Simulation summary

thermal ALD of Ru on Ru(0001) using RuOF₄ and B₂H₆, doses: 10 Pa for 2 s then 100 Pa for 10 s, with 5 s purges; a mean-field microkinetic model on optB88-vdW//rev-vdW-DF2 (worse than guessing on published processes) (remark: this model missed its lab check; no growth of Ru, with solid B6O favoured; that may be false, as this functional puts deposition too far uphill; a gap in growth may be false, as a full layer can jam in the model); net Ru atom uptake per ALD cycle at 300 °C: 0.00 atoms/nm²